First-principles data

At the perturbation theory (r²SCAN) level, tetragonal GaInAg2Te4 (space group I-4) shows an electronic permittivity, as AMSET was given it of 9.8.
According to DFT-r2SCAN, Dy2NiRuO6 (space group P21/c) has a volume of 11 Å³ per atom.
According to DFT-r2SCAN, CrPt6Al (space group P4/mmm) has a largest atomic moment of 3.17 μB, a magnetisation of 0.30 T, a size of the spin polarisation at Fermi level of 41 % and a lead of parallel spins over the best other order of 17 meV per magnetic atom.
According to r²SCAN+rVV10, Tm13In2 (space group P-1) has a volume of 29 Å³ per atom.
According to DFT-PBEsol, scheelite-type ZnCaF4 has a density of 3.98 g/cm³ and an energy above competing phases of 10 meV/atom.
At the DFT-r2SCAN level, TlZnAsO4 (space group P21) shows a density of 6.02 g/cm³, an energy above competing phases of -31 meV/atom and a cohesive energy of 3.97 eV/atom.
According to DFT-HSE06, orthorhombic Si2BP (space group Pna21) has a formation energy of -0.2 eV per atom.
At the r²SCAN+rVV10 level, orthorhombic GaAu3Ba4 (space group Pmm2) shows a volume of 33 Å³ per atom.
At the AMSET without the carriers' screening of phonons (r²SCAN's bands fitted to HSE06's, with spin-orbit coupling) level, SrIn2As2 (space group P2/m) shows a share of polar phonons in the pure crystal's scattering of electrons at 600 K of 97 %, a ratio of the best axis's peak power factor with electrons at 600 K by AMSET to the worst axis's at that doping of 3.2, a peak power factor with electrons at 600 K by AMSET along the best axis of 10.0 μW/(cm K²), a conductivity with 10¹⁹ electrons per cm³ at 600 K by AMSET of 254 S/cm and a mobility with 10¹⁹ electrons per cm³ at 600 K by AMSET of 158 cm²/(V s).
According to DFT-r2SCAN, cubic Y3Se3S (space group I4132) has a bulk modulus of 56 GPa.
According to DFT-r2SCAN, orthorhombic Ni2Y6Li (space group Immm) has a formation energy of -0.2 eV per atom.
At the DFT-r2SCAN level, the (001) surface of CeAg2Si2 (space group I4/mmm) shows a surface energy of 1.3 J/m².
According to DFT-HSE06, rhombohedral ZnMgTeS (space group R3m) has a computed least direct gap of 2.42 eV.
According to Boltzmann equation in r²SCAN+U, triclinic V3Cu5RbO13 (space group P-1) (temperature: 300) has a mean width of the phonons, as a share of their frequency, in r2SCAN+U at 300 K of 4.1 % and a share of the lattice thermal conductivity that is tunnelling between modes at 300 K by the Boltzmann equation in r2SCAN+U of 32.68 %.
According to DFT-r2SCAN, monoclinic TaZr3Ca3LiO12 (space group P21) has a volume of 12 Å³ per atom.
According to DD-r²SCANH with spin-orbit coupling, LuOF (space group P21/c) has a computed band gap of 8.1 eV.